According to HSE06 on r²SCAN geometries, a Ga atom (bonded to 4 O; 3.28 Å from the defect) at an O vacancy holding one H (charge -1; as H on metal; the missing O was bonded to 3 Ga; nearest metals Ga at 1.5 Å, Ga at 1.8 Å, Ga at 2.2 Å, Ga at 3.3 Å and Ga at 3.4 Å) in a-Ga2O3 (remark: such values missed their lab check; a learned potential made the glass; metals trap two of the electrons) has a nuclear quadrupole coupling constant C_Q of ⁷¹Ga of -26.0 MHz.

According to harmonic transition-state theory on optB88-vdW//rev-vdW-DF2, the transfer of one hydrogen atom from SiH2I2* to the surface, leaving SiHI2*, on I-modified CoSi(100) (Co/Si-terminated, 5.1 preadsorbed I/nm²) (1.17 nm² of surface per periodic cell) (remark: the same calculation in rev-vdW-DF2 missed its lab check on clean surfaces' barriers; the layer rearranges into a higher form than its reference, and a lower one may exist; the search may have missed a lower arrangement of the layer) has a log10 of the backward rate constant in site⁻¹ s⁻¹ at 300 °C and unit coverages of 11.3.

At the r²SCAN level, B incorporated on the Si sublattice in Si2N2O (disilicon dinitride oxide) in Cmc21 (total magnetic moment 2 μB for q = +1 and 1 μB for q = 0) (remark: one charge would lose its carrier to a band) shows an offset ΔQ of the potential energy curve minima for charge states +1 and 0 of 1.00 amu^½ Å and a maximum atomic displacement between charge states +1 and 0 of 0.10 angstrom.

At the binary-encounter-Bethe (BEB) theory on G0W0 levels//ωB97X-D3(BJ) level, gaseous AlMe3(PH3) (name: trimethyl(phosphine)aluminium) (remark: not checked against measurements) shows an electron impact energy at maximum σ_ion of 64 eV.

At the DD-RSH-CAM level, Sr on Al's site in InAl3P4 in P-43m (an ordered alloy) shows a r_min(Sr–P), charge state q = +1 of 2.84 angstrom, an off-center displacement of Sr (charge state +1) of 0.48 angstrom, a r_min(Sr–P), charge state q = 0 of 2.79 angstrom, an off-center displacement of Sr (charge state 0) of 0.39 angstrom, a r_min(Sr–P), charge state q = -1 of 2.78 angstrom and an off-center displacement of Sr (charge state -1) of 0.08 angstrom.

According to r²SCAN+rVV10//rev-vdW-DF2, SiH2I2(a) → SiH2I(a) + I(a) on Si-terminated C54-TiSi2(111) with 8.8 atoms/nm² of predeposited Si (1.36 nm² of surface per periodic cell) (remark: the same calculation in rev-vdW-DF2 missed its lab check on clean surfaces' barriers; the clean surface was searched harder than the layer; the clean surface's value is doubtful) has a transition-state destabilization relative to the clean surface, both energies referenced to the gas (positive = less stable) of 0.01 eV.

According to r²SCAN+rVV10, a shorted capacitor of wurtzite Al0.75Y0.25N (0001) between B-ended ZrB2(0001) electrodes (8 cation planes thick, ordered alloy with zigzag chains of the rarer cation, AlB2-type ZrB2 strained to fit the film, abrupt single-domain model, planes counted from the interface that the polarization points away from) (remark: not checked against measurements; the electrode is strained by up to 5.6%) has a polar cation–anion offset (out of plane, cation plane no. 7) of 0.59 angstrom and a polar cation–anion offset (out of plane, cation plane no. 8) of 0.61 angstrom.

At the r²SCAN level, the complex formed by Mg incorporated on the Zn sublattice and a vacancy on the In sublattice in InGaZnO4 (indium gallium zinc oxide) in P2/m (cations ordered, In site, first shell of 6 O with mean distance 2.19 Å, m_tot = 2 μB at q = -1 and 1 μB at q = -2) (remark: the same atoms are lower as another defect) shows an offset ΔQ of the potential energy curve minima for charge states -1 and -2 of 2.08 amu^½ Å and a maximum atomic displacement between charge states -1 and -2 of 0.11 angstrom.

According to rev-vdW-DF2, RuH2(PF3)3 adsorbed on Al/Ru-terminated RuAl(110) (remark: some starts fell apart, so it may be short-lived) has a net adsorbate charge (Bader partitioning of the electron density) of -1.13 e, a ΔΦ upon adsorption (1 adsorbate per 1.77 nm²) of 0.28 eV and a highest unscaled harmonic adsorbate frequency ω_max of 1256 cm⁻¹.

According to RPBE//rev-vdW-DF2, Mo(CH3C(CH2)(CH3)N)((CH3)3CN)(N(CH3)2)2 adsorbed on Mo/Si-terminated tetragonal MoSi2(110) (remark: the same calculation in rev-vdW-DF2 missed its lab check) has a formation energy ΔEf with respect to solid molybdenum and gaseous CH4, NH3 and H2 of 14.00 eV.

According to HSE06, Ba on Hf's site next to interstitial H in monoclinic HfO2 in P21/c (in its lowest form at each charge) (remark: not checked against measurements) has a hydrostatic strain-induced shift in formation energy for charge state q = -3 at ΔV/V = -1.5%, with EF at the valence band maximum of 450 meV, a hydrostatic strain-induced shift in formation energy for charge state q = -3 at ΔV/V = +1.5%, with EF at the valence band maximum of -415 meV, a formation enthalpy change of the defect in charge state -3 with +2% equibiaxial strain in the (001) plane, Fermi energy at the valence-band edge of -768 meV and a formation energy change ΔE_form at the VBM for defect charge -3 (uniaxial stress ∥ [100], +1% strain) of -198 meV.

According to HSE06, interstitial Ga in zinc-blende gallium monophosphide in F-43m (total magnetic moment 1 μB for q = 0 and 0 μB for q = -1) (remark: one charge is never the lowest (negative U); such values missed their lab check) has an energy released on relaxing charge state 0 from the equilibrium geometry of charge state -1 to its own of 0.20 eV, a Huang–Rhys factor in charge state 0, starting from the geometry of charge state -1 of 14, an effective vibrational quantum ħΩ at charge 0 along the generalized coordinate Q between charge states 0 and -1 of 13 meV, an energy released on relaxing charge state -1 from the equilibrium geometry of charge state 0 to its own of 0.31 eV, a Huang–Rhys factor in charge state -1, starting from the geometry of charge state 0 of 18 and an effective vibrational quantum ħΩ at charge -1 along the generalized coordinate Q between charge states 0 and -1 of 16 meV.